DFT results

When SbSe2 in No. 12 is calculated with rev-vdW-DF2, the net magnetic moment μ is 0.0 μB per atom.